Calculated properties

When Pb4C3Ge (space group No. 115) is calculated with DFT (PBEsol), the atomic volume is 21.5 A^3/atom.
We ran LAK on a sheet of ordered Zr0.5Ti0.5SnSe4 and found that its conduction band minimum below the vacuum level is 5.33 eV.
We ran DFT (r2SCAN) on BaSrTi2O6 (space group Pmm2) (+2.4% uniaxial strain along [001]) (remark: doubtful) and found that its hole effective mass (harmonic mean over directions) is 1.250 m₀.
We ran DFT (PBE) on ordered Ta0.2Nb0.8C (space group No. 166) and found that its ΔEf is -0.62 eV per atom.